We ran r²SCAN+rVV10, against HSE06's band edges on interstitial H in Hg2SnSe4 in I-4 and found that its formation energy of H_i⁺ at the VBM is 0.22 eV.

When the hydrogen interstitial (H$_\text{i}$) in BeSiAs$_{2}$ in Pna2$_{1}$ is calculated with r²SCAN, against HSE06's band edges, the formation energy of H_i⁺ at the VBM is 1.49 eV.

When the hydrogen interstitial (H$_\text{i}$) in Ca$_{4}$SnSe$_{2}$S$_{3}$ in Cmcm is calculated with r²SCAN+rVV10, against HSE06's band edges, the formation energy of H_i⁺ at the VBM is 1.38 eV.

When the hydrogen interstitial (H$_\text{i}$) in SiCl$_{2}$ (silicon dichloride) in Pnma is calculated with the study of a defect (r²SCAN+rVV10, against HSE06's band edges), the formation energy of H_i⁺ at the VBM is 0.94 eV and the energy of formation of the defect with the Fermi energy at the gap centre, in the growth limit that favours it is 2.28 eV.

We ran r²SCAN, against HSE06's band edges on the hydrogen interstitial (H$_\text{i}$) in Ca$_{2}$Zn$_{2}$As$_{2}$Te in R-3m and found that its formation energy of H_i⁺ at the VBM is 1.17 eV.

When the hydrogen interstitial (H$_\text{i}$) in Ag$_{6}$GeO$_{4}$(SO$_{4}$) in I4$_{1}$/amd is calculated with r²SCAN, against HSE06's band edges, the formation energy of H_i⁺ at the VBM is -0.08 eV.

We ran r²SCAN, against HSE06's band edges on the hydrogen interstitial (H$_\text{i}$) in CsAg$_{5}$Se$_{3}$ in P4$_{2}$/mnm and found that its formation energy of H_i⁺ at the VBM is 0.54 eV.

We ran r²SCAN+rVV10, against HSE06's band edges on interstitial H in WMoSe2S2 in P-6m2 and found that its formation energy of H_i⁺ at the VBM is 0.70 eV.

When the hydrogen interstitial (H$_\text{i}$) in Cu$_{2}$AlSi$_{2}$As$_{3}$Se$_{2}$ in Imm2 is calculated with r²SCAN, against HSE06's band edges, the formation energy of H_i⁺ at the VBM is 1.56 eV.

We ran r²SCAN, against HSE06's band edges on the hydrogen interstitial (H$_\text{i}$) in Ca$_{4}$SnSe$_{4}$S in C2/m and found that its formation energy of H_i⁺ at the VBM is 1.11 eV.

We ran r²SCAN+rVV10, against HSE06's band edges on interstitial H in HgCdTe2 in R3m and found that its formation energy of H_i⁺ at the VBM is 1.05 eV.

When the hydrogen interstitial (H$_\text{i}$) in Li$_{3}$N (lithium nitride) in Pm-3m is calculated with r²SCAN, against HSE06's band edges, the formation energy of H_i⁺ at the VBM is -0.95 eV.